Computed values

| Compound | Case | Method | Remark | Result |
|---|---|---|---|---|
| α-cristobalite SiO2(101) surface with a coverage of 4.9 F/nm² | etch step (*O)SiF3 + H2O(g) → *OH + SiF3(OH)(g) (H2O breaking the last Si-O back bond; once the site has reacted with 2 HF), 1.63 nm² cell | HSE06-D3(BJ)//r2SCAN+rVV10 with a CCSD(T) cluster correction | not checked against measurements | adsorption energy ΔE_ads of the unreacted species (more negative = more strongly bound) -0.50 eV; reaction energy from separated reactants to separated products 0.28 eV; final-state energy relative to the separated reactants (products still adsorbed) -0.32 eV; E_des of the gaseous product 0.59 eV |
| Si(100)-(2×1), with one Cl on each dimer atom | etch step (*Ge)2(*SiCl)SiCl + HCl(g) → (*Ge)(*SiCl)SiCl2 + *GeH (HCl breaking the Si-Ge back bond; Ge in place of two of the site's Si neighbours), 1.18 nm² cell | HSE06-D3(BJ)//r2SCAN+rVV10 | not checked against measurements | adsorption energy ΔE_ads of the unreacted species (more negative = more strongly bound) -0.16 eV; E_rxn (product minus isolated reactants) 0.31 eV |
| Si0.5Ge0.5(100), with OH on each dimer's Si and H on its Ge, on alternate sides of the row | etch step (*Ge)(*GeH)(*Si)Si(OH) + HF(g) → (*GeH)(*Si)SiF(OH) + *GeH (HF breaking the Si-Ge back bond), at the Si that starts bonded to O at 1.66, Si at 2.36, Ge at 2.39 and Ge at 2.47 Å, whose 2.39 Å bond breaks, 1.22 nm² cell | r2SCAN+rVV10 | not checked against measurements; one random arrangement of the alloy | adsorption energy ΔE_ads of the unreacted species (more negative = more strongly bound) -0.72 eV; E_rxn (product minus isolated reactants) -0.79 eV |
| uncovered Mo(110) surface | etch step CHF3(g) → CHF2 (on 3 Mo) + F (on 3 Mo) (CHF3 breaking its C-F bond), 1.12 nm² cell | rev-vdW-DF2//r2SCAN+rVV10 | not checked against measurements | adsorption energy E_ads prior to reaction, with negative values for exothermic adsorption -0.15 eV; energy change from the separated reactants to the product -1.77 eV |